DFT results

At the PBEsol level, GaAl$_3$O$_6$ (space group R3) (+1.5% [0001] uniaxial strain) shows a volume of 8.9 Å^3/atom.
At the PBEsol level, Pb$_2$FeNbO$_6$ (space group P4/mmm) ((100) in-plane biaxial strain of -0.75%) shows a magnetic moment of 0.32 μ_B/atom.